First-principles data

DFT-PBE run on Ba2ScTaO6 (P4/mmm) (remark: doubtful) finished: wavenumber of the lowest-lying optical phonon at the Brillouin zone centre (negative if imaginary) = -115.5 cm⁻¹, direction-averaged optical dielectric constant = 5.071, static refractive index n(0) averaged over directions = 2.252
MACE-MPA-0 (machine-learned potential) run on ZrGeO4 (P-4m2) finished: wavenumber of the lowest-lying optical phonon at the Brillouin zone centre (negative if imaginary) = -69.02 cm⁻¹